crystal	symmetry	case	theory	result
LaYMg5Cd	P4/mmm	-	PBEsol	density of states within about 0.4 eV of the Fermi level 0.463 states/eV per atom; shear modulus (Hill average) 27.44 GPa; Young's modulus (Hill average) 67.94 GPa; elastic constant C11 87.43 GPa; elastic constant C12 9.73 GPa; elastic constant C13 32.56 GPa
InB4Sb5	Cm, #8	Ge_B defect (site 2 of 2), 1/12 substitution	PBEsol	density of states within about 0.4 eV of the Fermi level 0.183 states/eV per atom
rock-salt InP	Fm-3m	Ag substituting for In, 12.5% Ag	SOGGA	density of states within about 0.4 eV of the Fermi level 0.477 states/eV per atom
Ba2PtCuZn6	R-3m, #166	Ga_Zn defect, 1/18 substitution	PBEsol	density of states within about 0.4 eV of the Fermi level 0.507 states/eV per atom
Hf3Co2Au3	P-62m, #189	-	r2SCAN	density of states within about 0.4 eV of the Fermi level 0.595 states/eV per atom
Ta4WC2N3	Cm, #8	neutral C_N defect (site 1 of 3), periodic cell with 30 atoms	r²SCAN+SOC	density of states within about 0.4 eV of the Fermi level 0.361 states/eV per atom
MgLa2Pt3Zn4	C222, #21	-	HSE03	density of states within about 0.4 eV of the Fermi level 0.456 states/eV per atom
Sr2LaRh4Sb3	C222, #21	Ru_Rh defect (site 1 of 3), 1/12 substitution	PBEsol	density of states within about 0.4 eV of the Fermi level 0.633 states/eV per atom
Mg2Rh5GaB2	P4/mbm, #127	Sn_Ga defect, 1/4 substitution	HSE06	density of states within about 0.4 eV of the Fermi level 0.204 states/eV per atom
LaZrPd6	P4/mmm, #123	neutral V_Pd defect (next to 8 Pd and 4 Zr), periodic cell with 32 atoms	OFR2	density of states within about 0.4 eV of the Fermi level 0.204 states/eV per atom
TiIrGe	P6_3/mmc, #194	Zr_Ti defect, 1/12 substitution	SG4	density of states within about 0.4 eV of the Fermi level 0.646 states/eV per atom
Mg15CuSi8	Cm, #8	-	HSE06	density of states within about 0.4 eV of the Fermi level 0.188 states/eV per atom